Calculated properties

reaction step from Al(CH3)2* and MoOF4* to Al(CH3)2F* and MoOF3* on the Mo(110) facet
functional: rev-vdW-DF2
remark: this method puts whole depositions too far uphill; a pose with a barely broken bond is lower
reaction energy E_rxn, non-interacting separate adsorbates: -0.99 eV

bare TiN(100), tricarbonyl(trimethylenemethane)ruthenium adsorbed on a full inhibitor layer of trimethoxy(propyl)silane (bound by Si(nPr)(OMe)3 → SiC5H13O2* + CH3O*; 1.7 per nm²), less one molecule per cell,, 1.78 nm² cell
functional: r2SCAN+rVV10
remark: not checked against measurements
adsorption energy for molecular (undissociated) adsorption, negative if favourable: -1.69 eV

hydroxylated α-Al2O3(0001), with 15.3 bridging OH per nm², adsorbed product of the step O-H* + (O)2HfCl2* → (O)3HfCl* + HCl (earlier: HfCl4 binds at O-H and loses Cl as HCl, then the grafted group loses Cl as HCl to another O-H), coverage 0.73 per nm²
functional: r2SCAN on r2SCAN+rVV10 geometries
remark: the product may have lower forms
E_vac(with adsorbate) − E_vac(without adsorbate): 1.05 eV

amorphous SiO2 with an areal OH density of 4.1 groups/nm², reaction O-H* + SiMe3(NC4H8) → O-SiMe2(NC4H8)* + CH4 (first ligand exchange), slab model with a 1.45 nm² lateral cell
functional: rev-vdW-DF2//r2SCAN+rVV10
remark: r2SCAN+rVV10 missed its lab check on barriers; a barrierless path may exist; one patch of a glass that a learned potential made; the reference surface relaxed to a lower form
activation barrier relative to the adsorbed state: 1.53 eV
ΔE_TS with reactants at infinite separation as reference: 0.42 eV
reverse reaction barrier relative to the adsorbed product state: 2.22 eV

3C-SiC (space group F-43m), Fe on Si's site, in its lowest form at each charge
functional: hybrid DFT (HSE06)
remark: the spin is unsure; it may have changed its form; not checked against measurements
(+1/0) charge transition level above the VBM at -1% strain under uniaxial stress along [110], most favorable defect orientation: 0.503 eV

clean Ru(0001) surface, reaction Hf(MeCp)2Me(OMe) → Hf(MeCp)2(OMe)* + Me* (Hf(MeCp)2Me(OMe) = methoxo(methyl)bis(methylcyclopentadienyl)hafnium) at a full inhibitor layer of butanal (bound by butanal → C4H7O* + ½ H2; 3.8 per nm²), 1.57 nm² of surface per supercell
functional: r2SCAN+rVV10
atoms-in-molecules (AIM) charge of the reacting Ru atom at the transition state: 0.09 e
atoms-in-molecules (AIM) charge of the reacting Hf atom at the transition state: 2.24 e
atoms-in-molecules (AIM) charge of the reacting C atom at the transition state: -0.34 e

elementary step MoO(NH2)Cl3* → MoO(NH2)Cl2* + Cl* on β-Mo2N(001) (Mo/N termination)
functional: rev-vdW-DF2
d(Mo–Cl) at the transition state for the bond being cleaved: 3.17 angstrom
rigid-slab imaginary frequency at the first-order saddle point, given as a positive number: 81 cm-1
q_ads(TS), net Bader charge: -1.46 e
ΔZPE‡ (forward): -0.01 eV

gas-phase reaction BiCl2(OMe) → BiCl2 + OMe
functional: ωB97M-V//PBE0-D3(BJ)
remark: not checked against measurements
bond dissociation enthalpy, ΔH_298: 245.7 kJ/mol
Gibbs energy change on reaction at 298 K and 1 bar: 197 kJ/mol
Gibbs energy change on reaction at 500 K and 1 bar: 162 kJ/mol
Gibbs energy change on reaction at 700 K and 1 bar: 128 kJ/mol

polar orthorhombic (Pca21) Hf0.5Zr0.5O2 with Ti on 6.25% of the cation sites, biaxially strained (-1%) (111) film, one Hf15Zr15Ti2O64 special quasi-random supercell, monodomain state, direction 1 the long axis and direction 3 the polar axis, with P measured from fluorite
functional: DFT-PBEsol
remark: not checked against measurements
piezoelectric tensor component e33: -1.68 C/m2
piezoelectric tensor component e31: -1.70 C/m2
piezoelectric tensor component e32: -1.80 C/m2
piezoelectric tensor component e15: -0.31 C/m2
piezoelectric tensor component e24: 0.79 C/m2

the aqueous equilibrium [Ag(H2O)5]⁺ + C2H7NO ⇌ [Ag(C2H7NO)(H2O)]⁺ + 4 H2O, ligand, in any protonation state: ethanolamine
functional: LC-ωPBE-D3(BJ)/SMD//B3LYP-D4 with no outer waters
remark: the same calculation in ωB97M-V/SMD missed its lab check; the method's mean absolute error on like measurements is 8.8 log units; a structure keeps a stray imaginary mode
lg K for complex formation at 25 °C: 10.1

Ag_Ti in TiSi2(111) (C54 phase, Si-terminated, site depth 1.0 Å), lattice parameters a < b < c
functional: r2SCAN+rVV10 on rescaled rev-vdW-DF2 geometries
remark: the same calculation in rev-vdW-DF2 missed its lab check on pure metals; the clean surface is partly reconstructed
formation energy of substitutional Ag on the Ti site (referenced to the elemental solids): 2.52 eV
segregation energy relative to the equivalent site 4.7 Å below the surface (negative if this site is favored): -1.22 eV

tungsten (W), germanium on a lattice site (GeW)
functional: DFT (r2SCAN)
remark: the same calculation in PBEsol missed its lab check
one third of the trace of the isotropic elastic dipole tensor, Tr(P)/3 (positive if the defect expands the lattice): -2.7 eV

low-density amorphous InGaZnO4 (mass density 4.75 g/cm³) containing an O_i defect, site average
functional: HISS
remark: a learned potential made the glass; not checked against measurements, and a related check on crystals missed
(0/2−) CTL below the CBM: 1.44 eV
(0/2−) CTL above the VBM: 2.01 eV

zinc selenide (ZnSe), substitutional tin on the zinc site (SnZn), q = +2, defect density 1×10²⁰ cm⁻³, without phonon-carrier scattering
functional: HSE06 (partly with r2SCAN force constants) + T-matrix and Boltzmann transport
remark: the same calculation in r2SCAN missed its lab check on dopants that give free carriers; the change in the bonds probably reaches beyond the atoms calculated
lattice thermal conductivity at room temperature with defect scattering from the mass difference only: 15.5 W m⁻¹ K⁻¹

tetragonal titanium aluminide (TiAl) (space group P4/mmm), carbon trapped by the titanium vacancy, C adjacent to 2 Al and 3 Ti, including the cost of creating the vacancy, CH4 as C source with H2 as by-product, elemental reservoir for the removed Ti
functional: DFT (r2SCAN)
remark: not checked against measurements; run without spin, though r2SCAN would give the crystal moments; a site further from the vacancy may bind it more
solution energy E_sol excluding zero-point energy: 3.03 eV
ZPE-corrected solution energy: 2.47 eV

hexagonal Al5W (space group P6322), migration of a lattice Al atom into a neighboring V_Al site, 2.75 Å hop from Al 2b to Al 6g, jump vector (0.34, 0.34, 0.25) in fractional coordinates
functional: r2SCAN + a wind-force scattering model
remark: this method missed its lab check; the calculated sign isn't robust; its sign is often wrong in transition metals
wind effective valence times resistivity, K, with the current parallel to the atomic jump (negative sign for a wind force along the electron flow): -17 micro-ohm cm
wind-force parameter K = Z*_w ρ for c-axis current (negative when the electron wind pushes the atom along the electron flow): -30 micro-ohm cm
electron wind force coefficient K, ρZ*_wind, for I ⊥ c axis (negative if the atom is driven along the electron flow): 6 micro-ohm cm

silicon (Si), interstitial rhenium (Re(i)), charge 0, spin 1/2, about D2 symmetry, nucleus: Re with 10 Si at 2.45 to 2.73 Å, part of the defect and with the most spin
functional: DD-PBE0 on HSE06 geometries
remark: transition-metal guests' couplings missed their lab check; sensitive to the k-mesh; the orbital term is left out, and may be large
isotropic ¹⁸⁷Re hyperfine coupling a: -70.2 MHz
axial ¹⁸⁷Re hyperfine coupling b (A∥ = a + 2b): -50.8 MHz

hexagonal rhenium (Re) (space group P63/mmc), carbon interstitial at the I_2 intrinsic stacking fault on the (0001) plane
functional: DFT (r2SCAN)
remark: not checked against measurements
segregation energy for the most stable site in the planar fault, with negative values meaning binding: 0.034 eV

CaPt5 (space group P6/mmm), (11-20) top surface, current along [0001], single crystal with fully diffuse surfaces
functional: r2SCAN + a Boltzmann size-effect model
remark: not checked against measurements; its bulk resistivity comes from a calculation that missed its lab check
ρ(295 K) of a square wire, w = h = 5 nm: 20.4 micro-ohm cm
ρ(295 K) of a square wire, w = h = 10 nm: 17.3 micro-ohm cm
ρ(295 K) of a square wire, w = h = 20 nm: 15.4 micro-ohm cm

Ag single atom on pristine InSe monolayer, free-standing
functional: RPBE on r2SCAN+rVV10 geometries
remark: the same calculation in r2SCAN+rVV10 missed its lab check; may not be converged
depth of the deepest binding site below the free-atom energy (positive if bound): 0.25 eV
transition-state energy for penetration relative to the free atom: 0.95 eV

clean Co(0001) surface, O atom (in MoO2; bonded to Mo) of the adsorbed product of the step MoO2Cl* → MoO2* + Cl* (earlier: MoO2Cl2 dissociates at its bond to Cl), θ = 1.19 nm⁻²
functional: RPBE ΔSCF on r2SCAN+rVV10 geometries
remark: its lab check passed, but had no case like this; the product may have lower forms
O 1s core-level binding energy relative to E_F (calibrated against one experimental peak): 529.43 eV

interstitial H near the interfaces of HfO2 over SiO2 on Si(110), 2.7 Å into the amorphous SiO2 from interface 3, the second interface of SiO2 with HfO2, bonded to 1 O at charge +1, bonded to 1 Hf at charge -1
functional: hybrid DFT (HSE06)
remark: one site in one model; one charge is only metastable; its depth differs with its charge; this method missed its lab check; includes rebonding
mass-weighted displacement ΔQ between charge states +1 and 0: 8.6 amu^½ Å

single Ag adatom on the Ni(111) surface
functional: r2SCAN+rVV10
remark: this method missed its lab check on barriers
lowest-barrier direction's hop activation energy: 0.057 eV

reaction Rh(chd)* → Rh* + chd* on Rh(111), chd: 1,3-cyclohexadiene
functional: RPBE//rev-vdW-DF2
remark: DFT didn't follow the whole path
energy barrier for the surface reaction from the adsorbed initial state: 1.00 eV